Formula & Symmetry & Method & Remark & Mean electron effective mass [electron masses] \\
\hline
K$_{2}$Na$_{2}$SnO$_{4}$ & C2/m, no. 12 & DFT-LDA & - & 0.34 \\
Cs3SO4H & P-43m & MN15-L & - & 0.59 \\
Cs$_{2}$LiRhF$_{6}$ & P-3m1, no. 164 & r2SCAN meta-GGA & doubtful & 7.40 \\
Pb$_{2}$CdSn$_{2}$S$_{5}$ & R-3m, no. 166 & r2SCAN meta-GGA & doubtful & 0.30 \\